When the point defect Cr$_{Mn}$ in MnS [I$\bar{4}$m2] (site fraction 1/16) is calculated with HSE06 hybrid DFT, the theoretical gap between filled and empty levels is 2.055 eV, the net spin moment of the cell is 1 μB and the largest spin moment on one atom is 4.412 μB. When Al substituting for C (site 1 of 2) in graphite (C) [P63/mmc] (1 in 48) is calculated with MS0 (remark: doubtful: the moment doesn't fit the electron count, so bands are partly filled on this k-mesh), the theoretical gap between filled and empty levels is 0.000 eV. We ran HSE06 hybrid DFT on the point defect C$_{N}$ in InGaNAs [Pmc2$_1$] (site fraction 1/8) and found that its theoretical gap between filled and empty levels is 0.000 eV. We ran DFT (PBEsol) on the point defect Na$_{Zn}$ in chalcopyrite ZnSnAs$_2$ (site fraction 1/8) and found that its theoretical gap between filled and empty levels is 0.000 eV. We ran HSE06 hybrid DFT on the neutral point defect Cu$_{i}$ in NaMgCuF$_6$ [P312] (27-atom host supercell) and found that its theoretical gap between filled and empty levels is 1.760 eV, its net spin moment of the cell is 5 μB and its largest spin moment on one atom is 1.243 μB. When a neutral Ca vacancy (site 2 of 3) in Ca5As4P4 [C2/m] (26-atom cell) is calculated with HSE06 hybrid DFT (remark: doubtful), the theoretical gap between filled and empty levels is 0.428 eV. When the neutral point defect V$_{In}$ (site 1 of 2) in InGaAlSb$_3$ [Pm] (48-atom host supercell) is calculated with DFT (PBEsol), the theoretical gap between filled and empty levels is 0.000 eV. When the point defect Pd$_{Cu}$ in Cu$_6$SnWSe$_8$ [F$\bar{4}$3m] (site fraction 1/24) is calculated with DFT (PBEsol), the theoretical gap between filled and empty levels is 0.000 eV. When a neutral S vacancy (site 1 of 3) in a sheet of V2Sn2S3Se5 (36-atom cell) is calculated with r2SCAN meta-GGA (remark: doubtful: the cells may be in different spin or electronic states, so their differences needn't come from the stated change), the theoretical gap between filled and empty levels is 0.000 eV. We ran DFT (PBEsol) on a P dopant on a Se site (site 3 of 4) in a sheet of VPtSe₄ (P doping level: 3.12%) (remark: doubtful: the moment doesn't fit the electron count, so bands are partly filled on this k-mesh) and found that its theoretical gap between filled and empty levels is 0.000 eV. We ran r2SCAN+rVV10 on MgYHgTl [F$\bar{4}$3m] and found that its theoretical gap between filled and empty levels is 0.000 eV. When the point defect Ru$_{Pb}$ in pyrite-type PbO$_2$ (site fraction 1/8) is calculated with HSE06 hybrid DFT (remark: doubtful: the moment doesn't fit the electron count, so bands are partly filled on this k-mesh), the theoretical gap between filled and empty levels is 0.000 eV, the net spin moment of the cell is 2.25 μB and the largest spin moment on one atom is 1.758 μB. When the point defect Pb$_{Ti}$ in Ti$_3$Al [P6$_3$/mmc] (site fraction 1/18) is calculated with SG4, the theoretical gap between filled and empty levels is 0.000 eV. We ran PBEsol+D3(BJ) on the point defect As$_{Te}$ in In$_2$TeSe [P$\bar{6}$m2] (25% As-doped) and found that its theoretical gap between filled and empty levels is 0.000 eV. When Re substituting for As (6-fold site) in As2Se3 [C2/m] (1 in 12) is calculated with rVV10, the theoretical gap between filled and empty levels is 0.000 eV. When In$_5$GaAs$_3$Sb$_3$ [P3m1] is calculated with optPBE-vdW, the theoretical gap between filled and empty levels is 0.000 eV. We ran B1WC on Cs$_2$MnBr$_6$ [Fm$\bar{3}$m] and found that its theoretical gap between filled and empty levels is 1.417 eV and its largest spin moment on one atom is 3.363 μB. We ran r2SCAN+D3(BJ)-ATM on the point defect As$_{S}$ (site 1 of 4) in Mo$_4$S$_4$Se$_3$Te [P1] (site fraction 1/8) and found that its theoretical gap between filled and empty levels is 0.000 eV. When the neutral point defect V$_{Sr}$ in SrCa$_2$Pt [Pnma] (32-atom host supercell) is calculated with BLYP, the theoretical gap between filled and empty levels is 0.000 eV. When the point defect S$_{Cl}$ in Rb$_2$AgCuBr$_4$Cl$_2$ [I4/mmm] (site fraction 1/8) is calculated with r2SCAN meta-GGA (remark: doubtful: the moment doesn't fit the electron count, so bands are partly filled on this k-mesh), the theoretical gap between filled and empty levels is 0.000 eV. When SnGeSi$_{14}$ [F$\bar{4}$3m] is calculated with vdW-DF-cx, the theoretical gap between filled and empty levels is 0.197 eV. We ran rev-vdW-DF2 on the point defect Bi$_{Se}$ in Hf$_3$S$_4$SeTe [Cm] (site fraction 1/4) and found that its theoretical gap between filled and empty levels is 0.000 eV. We ran DFT-LDA on the neutral point defect V$_{Cu}$ in CsSc$_3$Cu$_2$Te$_6$ [C2/m] (36-atom host supercell) and found that its theoretical gap between filled and empty levels is 0.000 eV. When the point defect W$_{Ta}$ in TaNb$_5$As$_2$P$_4$ [P1] (site fraction 1/4) is calculated with HSE06 hybrid DFT (remark: doubtful: the cell isn't fully relaxed), the theoretical gap between filled and empty levels is 0.000 eV.